Simulation summary

| Crystal | Space group | System | Functional | Remark | Energy of formation [eV] |
|---|---|---|---|---|---|
| InGaAlAs3 | P1 | neutral antisite In on the Ga sublattice (In_Ga) (site 2 of 2), 24-atom supercell, elemental reference states | rSCAN | doubtful: it includes the strain energy of another functional's geometry | 0.06 |
| tungsten disulphide | - | neutral vacancy on the S sublattice (V_S) in a sheet, 36-atom supercell, W-rich conditions | LDA | doubtful: it includes the strain energy of another functional's geometry | 1.84 |
| Na7Al3O8 | P-1 | neutral vacancy on the Na sublattice (V_Na) (site 7 of 7), 36-atom supercell, elemental reference states | PBEsol | - | 3.39 |
| BaSrF4 | R-3m | neutral F vacancy (4-fold site), 24-atom cell, from the pure elements | PBE | - | 6.45 |
| In2AlSbAs2 | P3m1 | neutral antisite Sb on the Al sublattice (Sb_Al), 24-atom supercell, elemental reference states | PBEsol | doubtful | 1.56 |
| HfZr3O8 | P-42m | neutral vacancy on the Zr sublattice (V_Zr) (site 1 of 2), 24-atom supercell, elemental reference states | AM05 | doubtful: it includes the strain energy of another functional's geometry | 16.43 |
| HfTiZr2O8 | C222 | neutral vacancy on the O sublattice (V_O) (next to 1 Hf, 1 Ti and 1 Zr), 36-atom supercell, elemental reference states | PBEsol | - | 6.03 |
| Co3Ni2Si10 | C2/m | neutral vacancy on the Si sublattice (V_Si) (site 3 of 5), 45-atom supercell, elemental reference states | r2SCAN | - | 1.65 |
| Ru3Sb | Pm-3m | neutral antisite Sb on the Ru sublattice (Sb_Ru), 32-atom supercell, Sb-rich conditions | MACE-MPA-0 (machine-learned potential) | - | 0.27 |
| RbAu4In2 | I4/mcm | neutral antisite Au on the In sublattice (Au_In), 28-atom supercell, elemental reference states | r²SCAN+D4 | doubtful: it includes the strain energy of another functional's geometry | 0.72 |
| α-dicobalt silicide | - | neutral vacancy on the Co sublattice (V_Co) (site 1 of 2), 24-atom supercell, Si-rich conditions | MACE-MPA-0 (machine-learned potential) | - | 0.57 |
| In4PAs3 | R3m | neutral vacancy on the In sublattice (V_In) (site 3 of 4), 32-atom supercell, elemental reference states | revTPSS | doubtful: it includes the strain energy of another functional's geometry | 3.59 |
| HfGeO4 | I41/a | neutral Hf vacancy, 24-atom cell, from the pure elements | PET-OMat-S (machine-learned potential) | - | 16.66 |
| ringwoodite (dimagnesium silicate) | - | neutral antisite Mg on the Si sublattice (Mg_Si), 56-atom supercell, elemental reference states | PBEsol | - | 6.76 |
| LiPtAl2 | Fm-3m | neutral vacancy on the Al sublattice (V_Al), 32-atom supercell, elemental reference states | optB88-vdW | doubtful: it includes the strain energy of another functional's geometry | 1.26 |
| Be5O4S | R3m | neutral vacancy on the O sublattice (V_O) (site 3 of 4), 40-atom supercell, elemental reference states | MACE-MPA-0 (machine-learned potential) | - | 8.08 |
| TiP-type ZrAs | P63/mmc | neutral Zr vacancy, 32-atom cell, As-rich | PBE | - | 0.51 |
| defect chalcopyrite manganese gallium sulfide | - | neutral antisite Mn on the Ga sublattice (Mn_Ga) (site 1 of 2), 35-atom supercell, elemental reference states | PBE | - | 1.15 |
| CdZnTe2 | R3m | neutral Zn vacancy, 28-atom cell, from the pure elements | r2SCAN | - | 2.69 |
| rock salt lead(II) selenide | Fm-3m | neutral H interstitial defect (H_i), 32-atom supercell, elemental reference states | PET-OMAD-S (machine-learned potential) | - | 1.02 |
| Zr3CN2 | P-3m1 | neutral vacancy on the C sublattice (V_C), 24-atom supercell, elemental reference states | PET-MAD-S 1.6 (machine-learned potential) | - | 1.87 |
| GaBSb2 | P-4m2 | neutral antisite Sb on the Ga sublattice (Sb_Ga), 64-atom supercell, elemental reference states | r²SCAN+D3(BJ) | doubtful: it includes the strain energy of another functional's geometry | 2.03 |
| Pb3S2Se | P-3m1 | neutral vacancy on the Se sublattice (V_Se), 24-atom supercell, elemental reference states | PBE | - | 2.23 |
| W2Mo2S3Se5 | Pm | neutral vacancy on the S sublattice (V_S) (site 1 of 3), 24-atom supercell, elemental reference states | PBE+D3(BJ) | - | 3.60 |